When MgZnBeS3 (Pmn21) is calculated with r²SCAN+rVV10, the heat of formation is -1.25 eV per atom. We ran DFT (r2SCAN) on ScAlTiO5 (Cc) and found that its net spin moment is 0.00 μB per atom. When Er7Mn8O24 (Pm) is calculated with r²SCAN+U (remark: 4f moments left out), the maximum local magnetic moment is 3.34 μB, the magnetization is 0.79 T, the absolute value of the spin polarization at E_F is 100 % and the energetic preference for ferromagnetism over the lowest-lying alternative ordering is 8 meV per magnetic atom. We ran r²SCAN+rVV10 on ZnFeAl2Te6 (P1) and found that its maximum local magnetic moment is 3.38 μB, its magnetization is 0.00 T and its energetic preference for ferromagnetism over the lowest-lying alternative ordering is -12 meV per magnetic atom.